Compound, Space group, Theory, Real permittivity ε′ at 633 nm, Dielectric loss factor ε″ at 633 nm wavelength
Mg2Au3Bi, P4/mmm, r²SCAN, -18, 20